DFT results

Ba$_2$ZrTaO$_6$ (#225); PBE (remark: doubtful: it includes the strain energy of another functional's geometry); alloy formation enthalpy from the Pm$\bar{3}$m parent compounds BaZrO$_3$ and BaTaO$_3$: -5.056 meV atom⁻¹